Computed values

K$_{2}$AuBi in Cmcm by MACE-MPA-0 (machine-learned potential) → enthalpy of formation -0.44 eV/atom